First-principles data

## CdGaBO4 [I-4]
DFT-HSE06 results
calculated least direct gap: 4.61 eV

## monoclinic SrMg<sub>5</sub>O<sub>6</sub> [No. 12]
DFT-HSE06 results
calculated least direct gap: 5.65 eV

## tetragonal ZnIn<sub>2</sub>GeP<sub>4</sub> [No. 121]
DFT-HSE06 results
calculated least direct gap: 1.74 eV
calculated band gap with spin-orbit coupling: 1.70 eV

## rhombohedral Sm<sub>6</sub>NpO<sub>12</sub> [No. 148]
DFT-HSE06 results
remark: 4f levels left out
calculated least direct gap: 3.73 eV
calculated band gap with spin-orbit coupling: 3.39 eV